Simulation summary

orthorhombic zirconium pentatelluride [No. 63], Sn replacing Zr, 1 in 6 by optB86b-vdW (remark: doubtful: it includes the strain energy of another functional's geometry) => substitutional energy 3.72 eV
aluminum nitride, Ir replacing Al, 1 in 24 by DFT-HSE06 (remark: doubtful: it includes the strain energy of another functional's geometry) => substitutional energy 7.43 eV
orthorhombic Ge2Pd3Zr [No. 26], Hf replacing Zr, 1 in 4 by SevenNet-0 (machine-learned potential) => substitutional energy 0.18 eV
Ru2Ge3 [P-4c2], Mg substituting for Ru (site 1 of 3), 1 in 16 by DFT-r2SCAN => substitutional energy 2.77 eV
trigonal HfSSe7Sn3 [No. 156], Sb replacing Se (site 4 of 7), 1 in 21 by PET-OMat-S+D3(BJ) (machine-learned potential) => substitutional energy 1.50 eV
orthorhombic CuSc2Si3 [No. 69], Ti replacing Sc (next to 2 Cu and 10 Si), 1 in 12 by PET-OMAD-S (machine-learned potential) => substitutional energy 0.90 eV
rhombohedral americium antimonide [No. 166], Cd replacing Sb, 1 in 14 by DFT-PBEsol (remark: doubtful) => substitutional energy 1.97 eV
monoclinic ordered In0.6Al0.4P [No. 8], Pb replacing Al (site 1 of 2), 1 in 6 by PET-OMat-S (machine-learned potential) => substitutional energy 1.78 eV